non-crystalline SiO$_2$ with free OH at an areal density of 1.4 nm⁻², etch step (*O)2Si(OH)2 + H2O(g) → (*O)Si(OH)3 + *OH (H2O breaking the Si-O back bond, with a neighbouring group of the surface as the proton's relay; once the site has reacted with 1 H2O), Si site with initial Si-O bond lengths of 1.61, 1.62, 1.63 and 1.63 Å, cleavage of the 1.63 Å bond, 1.45 nm² surface cell / HSE06-D3(BJ)//r2SCAN+rVV10 (remark: one patch of a glass that a learned potential made; one site of one small amorphous model; the surface is metastable, as it has a lower form) / calculated thin-slab energy gap before the reaction step, taking surface states into account: 6.86 eV / pre-reaction highest occupied energy level of the slab with respect to vacuum: -8.57 eV / slab conduction band minimum (CBM) including surface states, relative to vacuum, before reaction: -1.71 eV / calculated thin-slab energy gap with the products still on the surface, taking surface states into account: 6.97 eV
Si0.5Ge0.5(100)-(2×1), with one H on each dimer atom, etch step (*GeH)(*Si)2Si(OH) + H2O(g) + H2O(g) → (*Si)2Si(OH)2 + *GeH2 + H2O(g) (H2O breaking the Si-Ge dimer bond, with a second H2O as the proton's relay), at the Si that starts bonded to O at 1.66, Si at 2.35, Si at 2.36 and Ge at 2.47 Å, whose 2.47 Å bond breaks, 1.22 nm² cell / HSE06-D3(BJ)//r2SCAN+rVV10 (remark: its k-points omit Γ, so the gap may be too wide; one random arrangement of the alloy) / calculated thin-slab energy gap before the reaction step, taking surface states into account: 2.01 eV / pre-reaction highest occupied energy level of the slab with respect to vacuum: -5.20 eV / slab conduction band minimum (CBM) including surface states, relative to vacuum, before reaction: -3.19 eV / calculated electronic gap of the thin product slab (surface states included, no gas-phase products present): 2.11 eV / top of the slab's occupied states relative to vacuum at the end of the step, with any evolved gas removed: -5.24 eV / lowest unoccupied energy level of the slab relative to vacuum after the reaction step and removal of any gaseous product: -3.12 eV